First-principles data

[r²SCAN (our DFT code, layers: 4)] O2 on bare (111)-oriented platinum: dissociation barrier of O2 = 0.00 eV, E_ads(O2, dissociative) = -2.29 eV, work function before O2 adsorption = 5.71 eV
[HSE06 (VASP)] O2 on Rh(111) precovered with 1/4 ML O under -2% strain: dissociation barrier of O2 = 0.05 eV, E_ads(O2, dissociative) = -2.17 eV, work function before O2 adsorption = 5.96 eV